Computed values

According to r2SCAN, the (110) surface of LiGa [Fd-3m] (remark: on (110), N next to Li, H to Ga) has an energy of NH3's fragments side by side in r2SCAN of -0.75 eV.
At the r2SCAN level, Sr8Pd23HfO32 [I-4m2] shows a bulk modulus of 171 GPa.
At the r2SCAN level, the (100) facet of Gd2S3-type O3Y2 shows an ionization potential of 6.2 eV.
According to HSE06, 6H-Ba4O9Ta2 [P63/m] has a calculated least direct gap of 5.62 eV.
According to r2SCAN, AgInAl4Se8 [F-43m] has a shear modulus of 25 GPa and a Young's modulus of 67 GPa.
At the HSE06 level, B2LuO6Sc [R-3] shows a calculated least direct gap of 6.59 eV, a density of 5.25 g/cm³ and an energy above competing phases of 7 meV/atom.
According to r2SCAN, NiIr2F9 [P321] has a volume of 13 Å³ per atom.
According to r2SCAN, Ga4Ni4Pr3 [Immm] (remark: 4f levels left out) has a calculated band gap of 0.0 eV.
According to r2SCANh, CdHg3Se4 [Pmn21] has a volume of 29 Å³ per atom.
According to r2SCAN, Ir7Ru5 [Cm] has a density of 18.41 g/cm³, an energy above competing phases of 22 meV/atom, a cohesive energy of 6.81 eV/atom and a states at Fermi level of 0.93 per eV per atom.
At the r2SCAN+U+rVV10 level, Sr7Mn4O15 [P21/c] shows an elongation of the equilibrium shape of 1.03, a flatness of the equilibrium shape of 1.2, a share of the equilibrium shape on its main form of face of 20 %, a mean surface energy of the equilibrium shape of 1.36 J/m², a formation energy of a 5 nm particle of -2.586 eV per atom and a sphericity of the equilibrium shape of 0.94.
At the r2SCAN+rVV10 level, the (110) facet of BeCd3Se4 [I-42m] shows a surface energy of 0.5 J/m².
At the r2SCANh level, BaBiCaLaO6 [P42/nnm] shows a calculated least direct gap of 3.88 eV, a calculated band gap with spin-orbit coupling of 3.81 eV, a density of 6.76 g/cm³ and an energy above competing phases of 18 meV/atom.
According to r2SCAN, OSc3Zr [P4/mmm] has a largest atomic moment of 1.02 μB, a magnetisation of 0.00 T, a size of the spin polarisation at Fermi level of 0.00 % and a lead of parallel spins over the best other order of -35 meV per magnetic atom.
According to r2SCAN, B3Ni5 [I4/mcm] has a density of 8.02 g/cm³, an energy above competing phases of 38 meV/atom, a cohesive energy of 5.48 eV/atom and a states at Fermi level of 0.45 per eV per atom.
At the r2SCAN level, a dilute Re impurity in C2SiV4 [Cmcm] shows a heat of solution of Re of 0.57 eV, a heat of solution of Re at saturation of 1.03 eV and a change of volume by one atom of Re of 1.2 Å³.